Relaxed structures from a DFT study of these cases:
- (tert-butylimido)tris(dimethylamido)tantalum adsorbed on a full inhibitor layer of butanethiol (bound by BuSH → C4H9S* + ½ H2; 6.1 per nm²) on bare Cu(111)
- the reaction Ta(NtBu)(NMe2)3 → Ta(NtBu)(NMe2)2* + NMe2* (Ta(NtBu)(NMe2)3 = (tert-butylimido)tris(dimethylamido)tantalum) at a full inhibitor layer of butanethiol (bound by BuSH → C4H9S* + ½ H2; 6.1 per nm²) on bare Cu(111)
- the reaction [C4H9S]* + Ta(NtBu)(NMe2)3 → NMe2* + [C4H9S]Ta(NtBu)(NMe2)2 (Ta(NtBu)(NMe2)3 = (tert-butylimido)tris(dimethylamido)tantalum) at a full inhibitor layer of butanethiol (bound by BuSH → C4H9S* + ½ H2; 6.1 per nm²) on bare Cu(111)
- the reaction Ta(NtBu)(NMe2)3 → C10H26N4Ta* + H* (by C-H scission; Ta(NtBu)(NMe2)3 = (tert-butylimido)tris(dimethylamido)tantalum) at a full inhibitor layer of butanethiol (bound by BuSH → C4H9S* + ½ H2; 6.1 per nm²) on bare Cu(111)
- (tert-butylimido)tris(dimethylamido)tantalum adsorbed on a full inhibitor layer of butanethiol (bound by BuSH → C4H9S* + ½ H2; 6.1 per nm²), less one molecule per cell, on bare Cu(111)
- the reaction Ta(NtBu)(NMe2)3 → Ta(NtBu)(NMe2)2* + NMe2* (Ta(NtBu)(NMe2)3 = (tert-butylimido)tris(dimethylamido)tantalum) at a full inhibitor layer of butanethiol (bound by BuSH → C4H9S* + ½ H2; 6.1 per nm²), less one molecule per cell, on bare Cu(111)
- the reaction [C4H9S]* + Ta(NtBu)(NMe2)3 → NMe2* + [C4H9S]Ta(NtBu)(NMe2)2* (Ta(NtBu)(NMe2)3 = (tert-butylimido)tris(dimethylamido)tantalum) at a full inhibitor layer of butanethiol (bound by BuSH → C4H9S* + ½ H2; 6.1 per nm²), less one molecule per cell, on bare Cu(111)
- the reaction Ta(NtBu)(NMe2)3 → C10H26N4Ta* + H* (by C-H scission; Ta(NtBu)(NMe2)3 = (tert-butylimido)tris(dimethylamido)tantalum) at a full inhibitor layer of butanethiol (bound by BuSH → C4H9S* + ½ H2; 6.1 per nm²), less one molecule per cell, on bare Cu(111)

They can include metastable forms and reference structures, such as a clean host or a free molecule. Learned potentials proposed many of the starting structures, and made any amorphous part.

A slab (C42Cu108H99N4S8Ta, net moment 0.9 μB), relaxed in r2SCAN+rVV10 with the first 54 atoms held:
262
Lattice="13.0813 0 0 -6.5407 11.3288 0 0 0 32.5" pbc="T T F"
Cu 2.907 0 6
Cu 7.267 0 6
Cu 11.628 0 6
Cu 0.727 1.259 6
Cu 5.087 1.259 6
Cu 9.448 1.259 6
Cu -1.454 2.518 6
Cu 2.907 2.518 6
Cu 7.267 2.518 6
Cu 0.727 3.776 6
Cu 5.087 3.776 6
Cu 9.448 3.776 6
Cu -1.454 5.035 6
Cu 2.907 5.035 6
Cu 7.267 5.035 6
Cu -3.634 6.294 6
Cu 0.727 6.294 6
Cu 5.087 6.294 6
Cu -1.454 7.553 6
Cu 2.907 7.553 6
Cu 7.267 7.553 6
Cu -3.634 8.811 6
Cu 0.727 8.811 6
Cu 5.087 8.811 6
Cu -5.814 10.07 6
Cu -1.453 10.07 6
Cu 2.907 10.07 6
Cu 1.454 0 8.056
Cu 5.814 0 8.056
Cu 10.174 0 8.056
Cu -0.727 1.259 8.056
Cu 3.634 1.259 8.056
Cu 7.994 1.259 8.056
Cu 1.454 2.518 8.056
Cu 5.814 2.518 8.056
Cu 10.174 2.518 8.056
Cu -0.727 3.776 8.056
Cu 3.634 3.776 8.056
Cu 7.994 3.776 8.056
Cu -2.907 5.035 8.056
Cu 1.454 5.035 8.056
Cu 5.814 5.035 8.056
Cu -0.727 6.294 8.056
Cu 3.634 6.294 8.056
Cu 7.994 6.294 8.056
Cu -2.907 7.553 8.056
Cu 1.454 7.553 8.056
Cu 5.814 7.553 8.056
Cu -5.087 8.811 8.056
Cu -0.727 8.811 8.056
Cu 3.634 8.811 8.056
Cu -2.907 10.07 8.056
Cu 1.454 10.07 8.056
Cu 5.814 10.07 8.056
Cu 6.541 1.248 10.13
Cu 10.9 1.247 10.138
Cu 2.174 1.252 10.138
Cu 0.006 2.517 10.092
Cu 4.365 2.525 10.118
Cu 8.729 2.515 10.12
Cu 2.185 3.748 10.096
Cu 6.525 3.754 10.124
Cu 10.899 3.756 10.101
Cu -0.042 5.032 10.09
Cu 4.324 5.015 10.107
Cu 8.742 5.022 10.096
Cu -2.181 6.317 10.091
Cu 2.151 6.286 10.051
Cu 6.541 6.306 10.089
Cu -0.031 7.527 10.114
Cu 4.363 7.528 10.073
Cu 8.721 7.533 10.114
Cu -2.18 8.792 10.085
Cu 2.141 8.823 10.114
Cu 6.522 8.807 10.114
Cu -4.361 10.064 10.118
Cu -0.009 10.062 10.094
Cu 4.349 10.062 10.135
Cu -2.176 11.319 10.098
Cu 2.194 11.303 10.117
Cu 6.548 11.298 10.114
Cu 2.871 7.514 12.013
Cu 0.73 1.271 12.148
Cu 5.111 1.274 12.144
Cu -1.425 2.581 12.137
Cu 0.721 3.822 12.131
Cu -1.473 5.08 12.099
Cu 7.31 5.05 12.052
Cu -3.603 6.346 12.14
Cu 0.705 6.29 12.144
Cu 5.119 6.258 12.103
Cu 5.058 8.736 12.138
Cu -3.57 8.788 12.098
Cu -1.467 10.078 12.122
Cu -3.637 11.267 12.146
Cu 0.732 11.253 12.116
Cu 9.472 1.227 12.164
Cu 2.891 2.59 12.179
Cu 7.262 2.59 12.184
Cu 9.468 3.742 12.183
Cu 5.087 3.815 12.213
Cu 2.845 5.069 12.153
Cu 7.3 7.53 12.192
Cu 0.69 8.748 12.153
Cu 2.919 10.013 12.248
Cu -5.785 10.054 12.195
Cu 5.097 11.233 12.168
H 1.396 5.037 13.139
S -1.034 8.463 13.612
S 3.641 1.269 13.895
S 7.986 1.327 13.915
S 12.261 1.285 13.904
S 10.131 5.079 13.95
Cu 4.019 7.079 14.125
S 7.114 8.796 14.077
S 4.914 5.083 14.23
S 3.01 8.987 14.34
H 7.125 4.338 14.746
H -0.806 5.777 14.838
H 7.029 6.108 14.812
H -0.98 4.008 14.867
H -3.824 9.575 14.898
H -3.955 7.807 14.997
H 0.213 10.04 14.955
C -1.479 4.955 15.089
C 6.53 5.182 15.111
H 1 0.461 15.246
H 0.997 2.229 15.185
C -4.484 8.748 15.178
C -0.543 9.284 15.187
H 5.556 0.818 15.289
C 0.367 1.348 15.329
H 9.937 1.298 15.318
H 5.099 2.529 15.317
H 9.189 2.896 15.278
H 4.838 10.247 15.298
C 4.716 1.507 15.385
C 8.986 1.828 15.395
H 0.751 7.652 15.624
H -1.434 9.787 15.578
C 3.945 9.781 15.718
H 3.286 10.561 16.109
C 0.001 8.247 16.156
H -0.811 7.569 16.436
H 5.051 8.084 16.383
C -1.955 5.031 16.526
H 3.451 0.283 16.606
H 7.882 0.468 16.63
C -0.396 1.389 16.64
H -1.068 2.255 16.647
C 6.329 5.105 16.611
C -4.937 8.861 16.622
H 12.041 0.508 16.709
C 3.923 1.273 16.655
C 8.253 1.5 16.682
H 3.105 1.997 16.712
H 10.449 4.194 16.726
H -2.554 5.939 16.654
H 7.364 2.134 16.776
H 7.402 8.081 16.831
C 4.289 8.762 16.79
H -5.457 9.816 16.765
H 5.785 4.183 16.851
H 8.311 4.367 16.929
H 5.691 5.934 16.942
H 3.412 8.145 17.016
H 1.253 9.702 17.127
H 8.154 6.081 17.202
H -0.132 5.83 17.346
C 7.652 5.122 17.364
H -3.206 7.845 17.398
C 0.632 8.846 17.414
H -3.089 9.585 17.427
H -0.256 4.094 17.473
C -0.833 5.02 17.558
C -3.78 8.756 17.606
H 1.196 0.576 17.842
H 5.678 0.739 17.779
H 10.074 1.106 17.752
H 1.165 2.324 17.788
H 1.321 8.117 17.848
C 0.521 1.44 17.859
C 4.788 1.362 17.91
C 9.138 1.647 17.918
H 5.687 9.999 17.865
H 5.159 2.387 18.022
H 9.417 2.698 18.053
C 4.803 9.391 18.08
H -1.104 9.971 18.073
H 1.907 5.888 18.255
H 4.218 4.863 18.361
C -0.383 9.257 18.471
H 4.042 10.077 18.477
H 5.883 7.634 18.734
H -0.944 8.387 18.822
H 2.999 3.672 18.862
C 7.48 4.858 18.852
H 7.058 3.863 19.018
C -1.38 5.168 18.972
H 8.252 0.054 19.086
H -1.921 6.114 19.081
C 5.146 8.34 19.127
C -4.232 8.757 19.059
H -2.785 11.21 19.113
C 4.056 0.93 19.175
C 8.474 1.119 19.183
C -0.245 1.473 19.175
H -0.906 2.343 19.22
H -2.086 4.365 19.205
C 3.71 4.423 19.225
H 12.216 0.581 19.294
H 3.148 1.516 19.334
H 6.8 5.579 19.315
C 2.086 6.137 19.294
H 8.236 7.878 19.276
H -4.838 9.641 19.283
H 0.094 9.719 19.338
H 7.53 1.633 19.386
H 8.435 4.906 19.382
H 4.26 7.769 19.414
H -0.581 5.147 19.716
H -3.382 8.75 19.745
H 4.467 3.915 19.83
H 1.523 6.915 19.788
H 0.434 1.526 20.029
N 3.024 5.452 19.997
H 5.57 8.788 20.028
H 4.689 1.039 20.059
H 9.12 1.247 20.056
H 2.455 9.237 20.634
H 0.994 8.648 21.445
H 6.981 4.062 21.46
H 7.411 6.519 21.515
C 1.891 9.258 21.57
H 3.14 2.906 21.675
H 1.584 10.288 21.769
Ta 3.641 5.734 21.917
H 4.564 9.631 21.978
H 5.439 3.453 22.079
N 5.62 5.559 22.082
C 6.197 4.233 22.211
H 6.157 7.578 22.188
C 6.616 6.595 22.27
N 3.156 7.371 22.399
H 1.582 2.726 22.479
C 2.623 3.044 22.631
C 2.747 8.709 22.718
C 3.985 9.595 22.903
N 2.692 4.425 23.075
H 6.645 4.084 23.204
H 3.696 10.615 23.168
H 7.093 6.514 23.257
H 3.082 2.359 23.358
H 4.62 9.195 23.695
H 1.048 8.056 23.893
C 1.926 8.694 24.012
H 0.894 4.369 24.179
C 1.954 4.633 24.303
H 1.592 9.702 24.272
H 2.017 5.676 24.607
H 2.527 8.305 24.835
H 2.353 4.009 25.115

A slab (C42Cu108H99N4S8Ta), relaxed in r2SCAN+rVV10 with the first 54 atoms held:
262
Lattice="13.0813 0 0 -6.5407 11.3288 0 0 0 32.5" pbc="T T F"
Cu 2.907 0 6
Cu 7.267 0 6
Cu 11.628 0 6
Cu 0.727 1.259 6
Cu 5.087 1.259 6
Cu 9.448 1.259 6
Cu -1.454 2.518 6
Cu 2.907 2.518 6
Cu 7.267 2.518 6
Cu 0.727 3.776 6
Cu 5.087 3.776 6
Cu 9.448 3.776 6
Cu -1.454 5.035 6
Cu 2.907 5.035 6
Cu 7.267 5.035 6
Cu -3.634 6.294 6
Cu 0.727 6.294 6
Cu 5.087 6.294 6
Cu -1.454 7.553 6
Cu 2.907 7.553 6
Cu 7.267 7.553 6
Cu -3.634 8.811 6
Cu 0.727 8.811 6
Cu 5.087 8.811 6
Cu -5.814 10.07 6
Cu -1.453 10.07 6
Cu 2.907 10.07 6
Cu 1.454 0 8.056
Cu 5.814 0 8.056
Cu 10.174 0 8.056
Cu -0.727 1.259 8.056
Cu 3.634 1.259 8.056
Cu 7.994 1.259 8.056
Cu 1.454 2.518 8.056
Cu 5.814 2.518 8.056
Cu 10.174 2.518 8.056
Cu -0.727 3.776 8.056
Cu 3.634 3.776 8.056
Cu 7.994 3.776 8.056
Cu -2.907 5.035 8.056
Cu 1.454 5.035 8.056
Cu 5.814 5.035 8.056
Cu -0.727 6.294 8.056
Cu 3.634 6.294 8.056
Cu 7.994 6.294 8.056
Cu -2.907 7.553 8.056
Cu 1.454 7.553 8.056
Cu 5.814 7.553 8.056
Cu -5.087 8.811 8.056
Cu -0.727 8.811 8.056
Cu 3.634 8.811 8.056
Cu -2.907 10.07 8.056
Cu 1.454 10.07 8.056
Cu 5.814 10.07 8.056
Cu 4.359 0.003 10.118
Cu 10.895 1.241 10.106
Cu 2.158 1.278 10.113
Cu 6.505 1.251 10.142
Cu -0.009 2.512 10.073
Cu 4.336 2.517 10.065
Cu 8.703 2.525 10.108
Cu 2.177 3.745 10.077
Cu 6.535 3.74 10.112
Cu 10.892 3.743 10.103
Cu -0.026 5.019 10.1
Cu 4.347 5.016 10.082
Cu 8.739 5.034 10.097
Cu -2.178 6.297 10.099
Cu 2.199 6.257 10.133
Cu 6.547 6.3 10.093
Cu -4.352 7.542 10.118
Cu 0.003 7.539 10.079
Cu 4.351 7.542 10.083
Cu -2.185 8.809 10.145
Cu 2.173 8.783 10.146
Cu 6.528 8.804 10.146
Cu -4.363 10.07 10.078
Cu 0.003 10.067 10.117
Cu 4.361 10.066 10.111
Cu 2.16 11.295 10.103
Cu 6.545 11.309 10.099
Cu 2.865 0.041 12.077
Cu 0.703 1.28 12.105
Cu 9.452 1.253 12.071
Cu 0.724 3.779 12.077
Cu 5.133 3.8 12.119
Cu -1.45 5.019 12.145
Cu 7.281 5.01 12.074
Cu 0.742 6.226 12.107
Cu 5.106 6.246 12.076
Cu -1.421 7.483 12.139
Cu 0.728 8.781 12.147
Cu 7.269 0 12.179
Cu 4.933 1.362 12.172
Cu -1.432 2.544 12.166
Cu 7.271 2.539 12.218
Cu 9.465 3.724 12.171
Cu 2.906 4.905 12.188
Cu -3.612 6.33 12.164
Cu 2.901 7.382 12.189
Cu 7.258 7.453 12.181
Cu -3.631 8.842 12.162
Cu 5.08 8.757 12.155
Cu -5.804 10.133 12.151
Cu 2.896 10.11 12.163
Cu -1.493 10.21 12.18
Cu 5.089 11.273 12.163
S 3.425 2.906 13.347
S -0.835 8.845 13.864
S 3.546 8.792 13.89
S 7.89 8.829 13.902
S 12.177 1.246 13.973
S 9.935 5.048 13.979
S 7.219 1.215 14.065
H 5.03 5.357 14.307
H 9.364 2.116 14.745
H 1.146 2.19 14.848
H 1.169 0.417 14.936
H -1.082 5.932 14.892
H 9.297 0.36 14.96
H -1.148 4.159 15
C 0.56 1.309 15.113
C 8.741 1.292 15.104
C 3.643 3.109 15.177
H 5.78 3.083 15.155
H 7.34 4.916 15.212
C -1.717 5.081 15.154
H -3.393 9.743 15.222
H 0.865 9.847 15.226
H 5.183 9.943 15.208
H -3.461 7.979 15.33
H 0.965 8.076 15.26
C 0.284 8.928 15.334
C 5.199 5.138 15.374
H 6.836 6.576 15.442
H 5.351 8.185 15.362
C -4.061 8.891 15.369
C 4.637 9.009 15.371
H 2.818 3.75 15.504
H 3.482 2.107 15.583
C 4.981 3.658 15.63
C 6.617 5.547 15.737
H 4.455 5.73 15.922
C 0.038 1.386 16.534
C 8.367 1.501 16.561
H -0.635 2.246 16.61
C -2.241 5.18 16.576
H -1.201 8.034 16.591
C -0.528 8.899 16.613
C 3.816 9.04 16.645
H 3.062 9.833 16.575
H -5.508 9.88 16.614
H 12.497 0.507 16.732
H 7.812 2.442 16.663
H 5.052 3.477 16.712
H -2.816 6.107 16.693
C -4.857 8.999 16.657
H -1.17 9.785 16.663
H 10.131 4.364 16.757
H 6.801 5.444 16.812
H 3.263 8.1 16.75
H 7.563 8.132 16.752
H 7.686 0.704 16.888
H 10.289 2.299 17.093
H 10.142 0.583 17.362
H 1.745 2.376 17.411
H -0.479 4.265 17.395
H 2.331 5.726 17.436
C 9.601 1.53 17.458
H -0.472 6.008 17.486
H 1.784 0.633 17.567
C 1.115 1.5 17.606
C -1.118 5.13 17.604
H 1.06 7.993 17.749
H 5.292 10.161 17.745
H -3.312 9.967 17.81
H -3.282 8.219 17.897
C 0.35 8.819 17.858
C -3.955 9.083 17.885
C 4.681 9.262 17.883
H 0.958 9.728 17.938
H 4.672 6.344 18.011
H 5.389 8.433 17.986
C 2.319 5.271 18.446
H 1.541 4.505 18.453
N 3.598 4.715 18.791
C 9.26 1.787 18.917
C 4.594 5.743 18.931
C 0.486 1.617 18.988
H -0.162 2.496 19.049
H 8.76 2.753 19.04
C -1.641 5.045 19.031
H 5.579 5.317 19.129
H 2 6.074 19.14
H -1.033 7.686 19.075
C -0.471 8.62 19.125
H 3.206 10.282 19.094
H -0.128 0.741 19.22
H -2.179 4.108 19.192
H -2.339 5.86 19.246
C -4.742 9.135 19.187
C 3.852 9.403 19.152
H -5.401 10.008 19.21
H 6.292 0.243 19.33
H 8.586 1.018 19.299
H 7.715 8.245 19.306
H 3.212 8.53 19.303
H -1.196 9.427 19.257
Cu 3.835 3.035 19.37
H 10.153 1.786 19.549
H 4.364 6.455 19.748
H 1.244 1.721 19.769
H -0.83 5.1 19.761
S 4.112 1.002 19.935
H 0.163 8.578 20.014
H -4.074 9.202 20.049
H 4.485 9.511 20.037
C 5.919 0.743 20.227
H 6.395 1.721 20.298
H 1.448 10.353 20.723
H 6.683 4.307 21.195
H 1.114 5.322 21.229
H -0.974 10.33 21.434
C -0.367 11.241 21.471
H -0.262 3.349 21.566
H 2.843 5.259 21.586
C 1.104 10.869 21.626
H 1.66 0.066 21.715
H 8.247 0.452 21.702
H 5.517 5.524 21.724
C 1.861 4.941 21.936
Ta 3.382 2.291 21.973
N 1.793 3.493 22.015
C 6.334 4.882 22.055
H 5.841 0.475 22.35
C 0.455 3.039 22.339
H 0.411 1.951 22.414
H 7.155 5.51 22.41
H -3.961 10.133 22.527
N 4.789 3.122 22.656
C -4.457 11.101 22.682
H 7.391 2.462 22.757
H 0.776 9.057 22.769
C 1.345 9.987 22.844
H 1.661 5.402 22.914
H 2.4 9.726 22.947
N 3.022 0.766 23.173
C 5.856 3.937 23.162
H 0.115 3.455 23.298
H -5.291 10.953 23.381
C 7.014 3.035 23.606
H 1.032 10.493 23.76
H 7.834 3.631 24.012
H 4.507 5.385 24.044
H -2.321 10.754 24.273
C 3.654 0.359 24.408
H 6.68 2.334 24.373
C 5.34 4.751 24.354
H 4.339 1.134 24.746
H 6.131 5.385 24.762
H 4.986 4.084 25.142
H 2.908 0.181 25.193

A slab (C30Cu108H69NS7), relaxed in r2SCAN+rVV10 with the first 54 atoms held:
215
Lattice="13.0813 0 0 -6.5407 11.3288 0 0 0 32.5" pbc="T T F"
Cu 2.907 0 6
Cu 7.267 0 6
Cu 11.628 0 6
Cu 0.727 1.259 6
Cu 5.087 1.259 6
Cu 9.448 1.259 6
Cu -1.454 2.518 6
Cu 2.907 2.518 6
Cu 7.267 2.518 6
Cu 0.727 3.776 6
Cu 5.087 3.776 6
Cu 9.448 3.776 6
Cu -1.454 5.035 6
Cu 2.907 5.035 6
Cu 7.267 5.035 6
Cu -3.634 6.294 6
Cu 0.727 6.294 6
Cu 5.087 6.294 6
Cu -1.454 7.553 6
Cu 2.907 7.553 6
Cu 7.267 7.553 6
Cu -3.634 8.811 6
Cu 0.727 8.811 6
Cu 5.087 8.811 6
Cu -5.814 10.07 6
Cu -1.453 10.07 6
Cu 2.907 10.07 6
Cu 1.454 0 8.056
Cu 5.814 0 8.056
Cu 10.174 0 8.056
Cu -0.727 1.259 8.056
Cu 3.634 1.259 8.056
Cu 7.994 1.259 8.056
Cu 1.454 2.518 8.056
Cu 5.814 2.518 8.056
Cu 10.174 2.518 8.056
Cu -0.727 3.776 8.056
Cu 3.634 3.776 8.056
Cu 7.994 3.776 8.056
Cu -2.907 5.035 8.056
Cu 1.454 5.035 8.056
Cu 5.814 5.035 8.056
Cu -0.727 6.294 8.056
Cu 3.634 6.294 8.056
Cu 7.994 6.294 8.056
Cu -2.907 7.553 8.056
Cu 1.454 7.553 8.056
Cu 5.814 7.553 8.056
Cu -5.087 8.811 8.056
Cu -0.727 8.811 8.056
Cu 3.634 8.811 8.056
Cu -2.907 10.07 8.056
Cu 1.454 10.07 8.056
Cu 5.814 10.07 8.056
Cu 4.359 -0.001 10.119
Cu 10.893 1.24 10.106
Cu 2.156 1.276 10.113
Cu 6.505 1.252 10.138
Cu -0.011 2.51 10.075
Cu 4.335 2.516 10.062
Cu 8.705 2.531 10.113
Cu 2.177 3.744 10.075
Cu 6.534 3.741 10.109
Cu 10.888 3.74 10.108
Cu -0.018 5.021 10.087
Cu 4.344 5.017 10.076
Cu 8.733 5.033 10.095
Cu -2.183 6.297 10.103
Cu 2.197 6.26 10.135
Cu 6.547 6.302 10.089
Cu -4.351 7.536 10.124
Cu 0.002 7.541 10.08
Cu 4.348 7.546 10.081
Cu -2.186 8.808 10.146
Cu 2.172 8.785 10.149
Cu 6.527 8.803 10.147
Cu -4.363 10.067 10.08
Cu 0.003 10.067 10.121
Cu 4.36 10.068 10.113
Cu 2.159 11.299 10.104
Cu 6.544 11.308 10.101
Cu 2.862 0.038 12.078
Cu 0.696 1.279 12.108
Cu 9.449 1.264 12.074
Cu 0.724 3.778 12.072
Cu 5.124 3.801 12.113
Cu -1.433 5.016 12.112
Cu 7.262 5.012 12.073
Cu 0.741 6.226 12.111
Cu 5.1 6.249 12.068
Cu -1.426 7.474 12.142
Cu 7.264 0.005 12.179
Cu 4.936 1.355 12.163
Cu 7.266 2.544 12.212
Cu -1.438 2.551 12.176
Cu 9.468 3.747 12.192
Cu 2.904 4.908 12.183
Cu -3.608 6.304 12.184
Cu 2.899 7.384 12.195
Cu 7.255 7.451 12.18
Cu -3.636 8.829 12.165
Cu 0.724 8.779 12.153
Cu 5.077 8.76 12.159
Cu -5.807 10.135 12.154
Cu 2.891 10.12 12.164
Cu -1.496 10.202 12.186
Cu 5.089 11.279 12.164
S 3.414 2.873 13.315
S -0.843 8.838 13.869
S 3.54 8.812 13.888
S 7.869 8.842 13.901
S 12.11 1.265 13.988
S 7.186 1.229 14.059
S 9.635 5.036 14.052
H 5.149 5.236 14.286
H 9.334 2.133 14.728
H -1.272 5.878 14.73
H 1.029 2.335 14.816
H 9.23 0.393 15.038
H 1.14 0.57 14.974
H -1.412 4.125 14.99
C 8.692 1.341 15.121
C 0.489 1.438 15.121
C 3.614 3.022 15.146
C -1.926 5.084 15.104
H 0.97 9.794 15.121
H 5.757 3.049 15.16
H -3.427 9.843 15.177
H 5.186 9.983 15.182
C 0.271 8.985 15.341
C 5.143 5.073 15.379
H 0.833 8.048 15.397
H -3.468 8.085 15.36
H 5.3 8.231 15.415
C -4.082 8.988 15.361
C 4.609 9.075 15.379
H 3.475 2.008 15.526
H 2.774 3.634 15.491
H 7.274 4.97 15.516
H 4.207 5.756 15.526
C 4.931 3.587 15.637
H 6.669 6.612 15.592
C 6.47 5.592 15.922
C -0.018 1.547 16.547
C -2.324 5.337 16.548
H -1.056 10.21 16.49
C 8.29 1.639 16.555
H -0.718 2.388 16.607
H 7.774 2.605 16.591
H -2.909 6.263 16.608
C -4.883 9.139 16.64
C 3.776 9.18 16.638
C -0.532 9.253 16.597
H -5.523 10.026 16.572
H 3.108 10.044 16.56
H 5.007 3.375 16.712
H 3.137 8.294 16.74
H -1.306 8.485 16.712
H 12.475 0.654 16.789
H 7.522 8.285 16.755
H 7.567 0.89 16.902
H 10.09 4.537 16.889
H 6.54 5.549 17.016
H 10.214 2.406 17.118
Cu 4.096 5.735 17.142
H -0.499 6.289 17.165
H 1.657 2.638 17.363
H -0.488 4.549 17.356
H 10.01 0.707 17.457
H 1.781 0.896 17.544
C 9.493 1.672 17.492
C -1.118 5.439 17.475
C 1.077 1.736 17.591
H 1.134 10.033 17.712
C 0.352 9.278 17.841
H -3.317 10.098 17.768
H 5.341 10.139 17.774
H 0.875 8.32 17.935
H -3.346 8.356 17.922
C -3.991 9.241 17.873
C 4.644 9.301 17.887
H 5.26 8.397 17.973
H 1.48 5.8 18.338
N 3.504 6.04 18.806
C 9.107 2.005 18.926
C -1.527 5.591 18.934
C 0.491 1.852 18.993
H 8.642 2.992 18.986
H -0.153 2.732 19.071
H -2.162 6.471 19.07
C -0.428 9.566 19.116
H -5.428 10.252 19.144
H 3.211 10.377 19.112
H -0.929 10.536 19.06
H -0.118 0.977 19.238
C 2.146 5.784 19.203
C -4.793 9.363 19.161
C 3.819 9.47 19.154
H 8.389 1.279 19.317
H -2.098 4.721 19.268
H 7.635 8.497 19.299
H 3.154 8.613 19.281
H -1.194 8.807 19.288
H 9.977 2.002 19.587
H -0.662 5.699 19.589
H 5.417 6.291 19.631
H 2.012 4.807 19.707
H 1.271 1.943 19.751
C 4.396 6.05 19.937
H 1.785 6.55 19.916
H -4.141 9.434 20.033
H 4.458 9.538 20.038
H 0.231 9.578 19.986
H 4.429 5.082 20.471
H 4.087 6.805 20.681

A molecule (C12H30N3STa), relaxed in r2SCAN+rVV10:
47
C12H30N3STa
C 3.097 -3.012 0.951
C 2.107 -2.178 0.149
C 1.934 -2.686 -1.274
C 1.005 -1.844 -2.135
S -0.764 -1.912 -1.623
H 2.77 -4.053 1.012
H 4.086 -3.005 0.488
H 3.204 -2.637 1.97
H 2.433 -1.131 0.122
H 1.133 -2.177 0.648
H 2.914 -2.705 -1.77
H 1.575 -3.72 -1.256
H 1.014 -2.203 -3.165
H 1.316 -0.799 -2.138
Ta -1.157 -0.131 -0.064
C 2.172 2.036 -0.496
C 0.706 2.37 -0.796
C 0.275 3.59 0.027
C 0.539 2.664 -2.291
N -0.121 1.252 -0.442
H 2.297 1.789 0.56
H 2.818 2.883 -0.735
H 2.493 1.177 -1.088
H 0.881 4.462 -0.227
H 0.387 3.386 1.093
H -0.773 3.825 -0.167
H -0.501 2.908 -2.515
H 1.167 3.505 -2.593
H 0.817 1.789 -2.881
C -1.284 -1.923 2.282
N -0.726 -0.675 1.793
C 0.177 -0.078 2.754
H -1.887 -2.416 1.514
H -1.916 -1.77 3.167
H -0.486 -2.629 2.555
H 0.565 0.862 2.368
H -0.33 0.118 3.709
H 1.025 -0.747 2.964
C -4.082 -0.4 0.275
N -3.039 0.447 -0.276
C -3.575 1.674 -0.825
H -4.804 -0.691 -0.499
H -3.666 -1.323 0.69
H -4.631 0.107 1.08
H -2.769 2.29 -1.22
H -4.283 1.463 -1.637
H -4.114 2.25 -0.059
